Simulation summary

When the (101) Co$_2$Ni surface in I4$_1$/amd (slab thickness = 10.3 Å) is calculated with DFT-PBEsol, the density of states within about 0.2 eV of the Fermi level is 1.126 states/eV per atom, the spin polarisation near the Fermi level is -75.70 % and the largest spin moment on one atom is 1.896 μB.
When La$_2$AgAs in Cmcm is calculated with MVS, the density of states within about 0.2 eV of the Fermi level is 0.639 states/eV per atom.